When YCI [C2/m] is calculated with DFT (PBE), the magnetic moment per atom is 0.00 Bohr magnetons per atom.

We ran DFT (r2SCAN) on Mn₈Na₁₁O₄P₉ [C2, monoclinic] and found that its magnetic moment per atom is 0.00 Bohr magnetons per atom.

When yttrium iridium silicide (Y₂Ir₃Si₅) [Ibam, orthorhombic] is calculated with DFT (r2SCAN), the magnetic moment per atom is 0.00 Bohr magnetons per atom.

We ran r2SCAN+rVV10 on Ba₂Cd₃Al intermetallic [R3̄m, rhombohedral] and found that its magnetic moment per atom is 0.00 Bohr magnetons per atom.